Computed values

Hf2TaS3Te3, P-for-Te substitution (PTe) (site 2 of 3) in a sheet, sublattice concentration 1/9 / r2SCAN / work function: 4.83 eV
InAu3Sn [Pmmn], (001) surface, 9.8 Å film / PBEsol / work function: 4.40 eV